Simulation summary

Q: What does ωB97X-D3(BJ) give for the abstraction reaction SiCl(CH$_{3}$)$_{3}$ + O → SiCl(CH$_{2}$)(CH$_{3}$)$_{2}$ + OH in the gas phase?
A: The interatomic distance R(O-H) of the newly created bond in the second product is 0.98 Å, the Mayer bond index for the O-H bond formed in the second product is 0.99 and the q$_{Hirshfeld}$(O) in product 2 is -0.17 e.

Q: What does ωB97X-D3(BJ) give for the reactant complex of the gas-phase oxidative addition Mo(C6H6)(CO)2 + CH3OH → MoH(C6H6)(CH3O)(CO)2 (singlet)?
A: The d(O–H) for the bond broken by the reaction is 0.96 Å, the Mayer bond index of the O-H bond that the reaction cleaves is 0.94, the r(Mo–O) for the bond made in the reaction is 2.30 Å, the Mo–O Mayer BO (bond made in the reaction) is 0.26, the r(Mo–H) for the bond made in the reaction is 2.70 Å and the Mo–H Mayer BO (bond made in the reaction) is 0.00.

Task: estimate the ωB97X-D3(BJ) result for the reactant-side complex (gas-phase oxidative addition, CuI + CH$_{3}$OH → CuH(CH$_{3}$O)I) (singlet).
Answer: d(O–H) for the bond broken by the reaction 0.96 Å, Mayer bond index of the O-H bond that the reaction cleaves 0.95, r(Cu–O) for the bond made in the reaction 1.98 Å, Cu–O Mayer BO (bond made in the reaction) 0.34, r(Cu–H) for the bond made in the reaction 2.54 Å and Cu–H Mayer BO (bond made in the reaction) 0.00

Task: estimate the ωB97X-D3(BJ) result for the gas-phase oxidative addition of H$_{2}$O to IrH(PF$_{3}$)$_{3}$ to form IrH$_{2}$(OH)(PF$_{3}$)$_{3}$.
Answer: O···H distance for the cleaved bond in the product 2.68 Å, Mayer bond order of the broken O-H bond in the product 0.00, Ir-O distance in the product (new bond) 2.07 Å, product Mayer bond order for the newly created Ir–O bond 0.67, Ir-H distance in the product (new bond) 1.62 Å and product Mayer bond order for the newly created Ir–H bond 0.79

Q: What does ωB97X-D3(BJ) give for the gas-phase oxidative addition Mo(EtCp)2 + CH3OH → MoH(CH3O)(EtCp)2?
A: The O···H distance for the cleaved bond in the product is 2.42 Å, the Mayer bond order of the broken O-H bond in the product is 0.00, the Mo-O distance in the product (new bond) is 2.03 Å, the product Mayer bond order for the newly created Mo–O bond is 0.72, the Mo-H distance in the product (new bond) is 1.65 Å and the product Mayer bond order for the newly created Mo–H bond is 0.86.